Simulation summary

| crystal | space group | method | remark | magnetic moment [μ_B/atom] |
|---|---|---|---|---|
| RbKDy2S4 | C2/m | HSE06 | - | 1.25 |
| Ba2CaIrO6 | Fm-3m | LAK | not the ground state | 0.30 |